First-principles data

Pt2CuAl (space group #123), In at the Cu position (In_Cu), 1-in-8 replacement by rev-vdW-DF2 (remark: doubtful: it includes the strain energy of another functional's geometry) → substitutional energy 0.5 eV
Cd4SnS5 (space group #139), neutral Cd monovacancy (V_Cd) (site 2 of 2), 50-atom simulation cell, with respect to the elemental phases by optB88-vdW (remark: doubtful: it includes the strain energy of another functional's geometry) → formation energy 1.5 eV
PdTeSe (space group #11), neutral Se monovacancy (V_Se), 48-atom simulation cell, with respect to the elemental phases by HSE (remark: doubtful: it includes the strain energy of another functional's geometry) → formation energy 0.5 eV
Mg4ZnSn3 (space group #123) by HSE (remark: doubtful: it includes the strain energy of another functional's geometry) → enthalpy of formation -0.1 eV per atom
La2FeAlO6 (space group #148), neutral Fe on the Al site (Fe_Al), supercell of 40 atoms by GGA-PBEsol (remark: not the ground state) → theoretical energy separation between the highest filled and lowest empty states 0.000 eV
ordered Al0.125In0.625Ga0.25Te0.5Se0.5 (space group #6) by PET-MAD-S 1.6+D3(BJ) (machine-learned potential) → enthalpy of formation -0.5 eV per atom
In7PAs4Sb2 (space group #160) by r²SCAN → lattice parameter a 4.388 Å, unit-cell edge length c 75.44 Å
Co3PtAl4 (space group #146) by PET-OMat-S (machine-learned potential) → enthalpy of formation -0.6 eV per atom